Computed values

[transition-state theory on optB88-vdW//r²SCAN+rVV10] amorphous HfO₂ surface bearing 6.7 OH groups per nm², Hf(NO3)4 adsorbed on a full inhibitor layer of bis(dimethylamino)dimethylsilane (bound by SiMe2(NMe2)2 + H* → SiC4H12N* + C2H7N; 1.7 per nm²), 1.19 nm² surface unit cell (remark: not checked against measurements; one patch of a glass that a learned potential made; with estimated vibrations): Arrhenius activation energy of molecular desorption (250 °C) = 0.69 eV, log10 of the rate constant of molecular desorption in s⁻¹ (150 °C) = 9.5, log10 of the rate constant of molecular desorption in s⁻¹ (250 °C) = 11.0, log10 of the rate constant of molecular desorption in s⁻¹ (350 °C) = 12.1
[optB88-vdW//r²SCAN+rVV10] TiN(111), with a full layer of F in the places of the next N, reaction F* + MoOCl4 → Cl* + MoOFCl3, 0.93 nm² cell (remark: not checked against measurements; a structure isn't fully relaxed; other bonds change too; the product isn't quite the equation's): reaction energy (from the separated reactants to the separated products) = 2.82 eV
[transition-state theory on HSE06-D3(BJ)//r²SCAN+rVV10] dehydrated amorphous SiO₂ with 1.4 free OH groups per nm² and strained, exposed Si atoms, reaction [C6H5N]H* + Ru(EtCp)2 → [C6H5N]Ru(EtCp)* + EtCpH (Ru(EtCp)2 = bis(ethylcyclopentadienyl)ruthenium) at a full inhibitor layer of aniline (bound by aniline → C6H6N* + H*; 1.4 per nm²), 1.45 nm² supercell, gas pressure 10 Pa (remark: not checked against measurements; one patch of a glass that a learned potential made; the slab has a lower form; with estimated vibrations): Arrhenius activation energy of the reaction from the adsorbed state (250 °C) = 3.14 eV, log10 of the rate constant of the reaction from the adsorbed state in s⁻¹ (250 °C) = -19.2, log10 of the reverse rate constant in s⁻¹ (250 °C) = 3.9, log10 of the reaction probability per collision (250 °C) = -28.3